DFT results

* rhombohedral Sr2AgGa (R3m): MS-B86bl average DOS within approximately ±0.2 eV of the Fermi level 0.751 states/eV per atom, average Fermi velocity 3.822 10⁵ m/s
* orthorhombic potassium niobate (Amm2): mBJ (remark: doubtful: a reported test of magnetic order or of stability may not show what is said of it) calculated band gap 3.01 eV
* rhombohedral RbPrSe2 (R-3m), +2.4% equibiaxial strain in (10-10), other strain components zero: DFT (PBEsol) (remark: doubtful: the cells may be in different spin or electronic states, so their differences needn't come from the stated change) average DOS within approximately ±0.2 eV of the Fermi level 1.609 states/eV per atom, average Fermi velocity 0.465 10⁵ m/s, strain energy per atom -6.487 meV/atom
* triclinic Cu3AgNb4O12 (P1), P = 7.5 GPa: HSE06 hybrid DFT calculated minimum direct band gap 2.099 eV
* rhombohedral CdSn3Te4 (R-3m): HSE06 hybrid DFT (remark: doubtful: so small a gap may close between the k-points) calculated band gap 0.05 eV [lab value: CdSn3Te4 (rock salt, Fm-3m): optical gap 0.8 eV (film, direct, optical transmittance)]
* Au12InSn2 (I4/m): r2SCAN meta-GGA (remark: doubtful) c-axis length 12.47 Å
* monoclinic ScMnCl5 (C2/c), two-up, two-down spin sequence: HSEsol calculated band gap 4.45 eV
* Y2Co6Al3B (P-6m2), -3% uniaxial strain along [0001]: DFT (PBEsol) lattice parameter a 5.230 Å, c-axis length 6.750 Å, density 6.472 g/cm^3, mean nearest-neighbour distance 2.300 Å, d_min(B–first shell) 2.082 Å, d_max from B to its first coordination shell 2.082 Å
* rhombohedral Ge5Se6 (R-3m): DFT-LDA average DOS within approximately ±0.4 eV of the Fermi level 0.460 states/eV per atom
* B2 TiRu (Pm-3m): HSEsol average DOS within approximately ±0.2 eV of the Fermi level 0.159 states/eV per atom, average Fermi velocity 9.109 10⁵ m/s
* Sn2GeCuSe4 (Pm): HSE06 hybrid DFT (remark: doubtful: it includes the strain energy of another functional's geometry) heat of formation -0.27 eV/atom
* scheelite-type lutetium arsenate, in the LuVO4 lattice: DFT (PBEsol) calculated minimum direct band gap 3.442 eV
* trigonal ordered SnW0.5Mo0.5S4 (P3m1), uniaxial strain ∥ [1-100]: -1%: rev-vdW-DF2 (remark: doubtful: the cells may differ in a second way, such as a distortion that only some of them made, so their differences needn't come from the stated change) c-axis length 24.38 Å, density 5.354 g/cm^3, mean nearest-neighbour distance 2.465 Å, average transverse strain 0.361 %
* tetragonal SrAgAs (I41md): DFT (PBEsol) (remark: without LO-TO splitting) ω_max(Γ) 199 cm-1
* cubic bismuth iridate (Fd-3m), (111) biaxial strain, ε = +0.75%: PET-OMAD-S (machine-learned potential) V/N 12.5 A^3/atom
* rhombohedral CuInSTe (R3m): rSCAN V/N 25.9 A^3/atom
* triclinic C8H9N3O2Se2 (P-1): r²SCAN+D3(BJ) (remark: doubtful) CBM effective mass 6.96 m_0
* UCd2O5 (C2/c), +3% biaxial strain in the (001) plane: r2SCAN meta-GGA min. optical phonon freq. at Γ (imag. as negative) 53.55 cm-1, mean clamped-ion dielectric constant 4.578, polarization-averaged long-wavelength refractive index 2.140
* triclinic ordered Cs0.4Na0.2Li0.4Br (P1), uniaxial strain ∥ [100]: +3%: GW (G₀W₀@r²SCAN) calculated band gap 6.77 eV
* monoclinic Fe7Pb7F34 (C2/m): PBEsol+SOC (remark: not the ground state) largest atomic spin magnetic moment 4.132 μB, max. abs. orbital moment on a single atom 0.102 μB
* orthorhombic ZnSnP14 (Pnma), uniaxial strain ∥ [010]: -3%: HSE06 hybrid DFT d_max from Zn to its first coordination shell 2.488 Å, average transverse strain 0.717 %
* tetragonal Ta2Cr (I4/mmm): r²SCAN+rVV10 V/N 15.7 A^3/atom
* monoclinic Ba2Cu2HfS5 (C2/m): PET-MAD-S 1.6 (machine-learned potential) min. optical phonon freq. at Γ (imag. as negative) 47.72 cm-1
* trigonal Ge2Te3 (P-31m), uniaxial strain ∥ [0001]: +1%: rev-vdW-DF2 V/N 29.7 A^3/atom